Calculated properties

- monoclinic zirconium(IV) oxide, C at an interstitial site, charge +1, spin 1/2, about C1 symmetry, nucleus: Zr with 7 O at 2.04 to 2.26 Å, 3.02 Å from the atom with the most spin: PBEsol on HSE06 geometries (remark: this charge is never the stable one; the isotropic part lacks core polarization) axial hyperfine parameter b of ⁹¹Zr (defined by A∥ = a + 2b) -2.83 MHz
- ordered Hf0.5Zr0.5O2 (Pc, no. 7), native O interstitial, polar orthorhombic phase, Hf and Zr in alternate (001) planes, charge +1, spin 1/2, about C1 symmetry, nucleus: Zr with 7 O at 2.03 to 2.28 Å, 4.57 Å from the atom with the most spin: r²SCAN on HSE06 geometries (remark: this charge is never the stable one; the isotropic part lacks core polarization; in a test radical the isotropic part was over 25% off the all-electron value) axial hyperfine parameter b of ⁹¹Zr (defined by A∥ = a + 2b) -0.92 MHz